DFT results

[r2SCAN meta-GGA] am-InGaZnO4, O atom (bonded to 1 In, 1 Ga and 2 Zn; 3.40 Å from the defect) at an O vacancy holding one H (charge +1; as H on metal; the missing O was bonded to 2 In and 2 Zn; nearest metals In at 2.0 Å, Zn at 2.2 Å, Zn at 2.2 Å, In at 2.6 Å and Zn at 3.2 Å) (remark: such values missed their lab check; a learned potential made the glass): ¹⁷O QCC (C_Q) = -3.08 MHz, EFG asymmetry parameter η = 0.36